HfZrN2 [P-6m2] / PBE / volume per atom 11.9 Å³/atom